{"compound": "hexagonal TaS2 (0001)/hexagonal Ru (0001)", "method": "r2SCAN+rVV10", "work of separation [J/m²]": 2.30, "shortest distance across [Å]": 2.34, "contact potential [eV]": 0.923}
{"compound": "zinc-blende ZnTe (100)/cubic PbSe (100), lattice match 2", "method": "r2SCAN+rVV10", "work of separation [J/m²]": 0.597, "shortest distance across [Å]": 2.48, "interface dipole [eV]": 0.683}